Crystal  System  Theory  Remark  Initial-state Zn 1s binding energy relative to the average for zinc in the defect-free film [eV]  Zn 1s BE shift (initial state only, same atom, defective minus pristine) [eV]
underdense amorphous InGaZnO4 of density 5.53 g/cm³  Zn atom (bonded to 4 O; 3.18 Å from the defect) at interstitial H (charge -1; as H on metal; nearest metals Ga at 1.5 Å, Ga at 2.5 Å, Ga at 2.6 Å, Zn at 3.2 Å and Ga at 3.4 Å)  DFT-r2SCAN  not checked against measurements; a learned potential made the glass; usually not the lowest form at this charge; includes a lasting rearrangement of the glass; without the cell's charged background, about 0.2 eV higher per unit of positive charge; with the core hole its sign may differ  0.05  0.00